amorphous SiO2 with 4.1 OH/nm², reaction O-H* + Mo(C6H6)2 → O-Mo(C6H6)(C6H6·H)* at a full inhibitor layer of bis(dimethylamino)dimethylsilane (bound by SiMe2(NMe2)2 + H* → SiC4H12N* + C2H7N; 2.1 per nm²), less one molecule per cell,, 1.45 nm² cell, gas at 10 Pa by transition-state theory on r²SCAN+rVV10 (remark: not checked against measurements; a spectator ligand has slipped on or left its metal; a structure isn't fully relaxed; one patch of a glass that a learned potential made; the product can fall back, so it assumes a further step that takes 1 s; the reference layer relaxed to a lower form; the slab has a lower form; with estimated vibrations) -> log10 of the net turnover frequency in s⁻¹ at 150 °C, neglecting competing reactions -15.4, log10 of the net turnover frequency in s⁻¹ at 250 °C, neglecting competing reactions -12.6, log10 of the net turnover frequency in s⁻¹ at 350 °C, neglecting competing reactions -11.8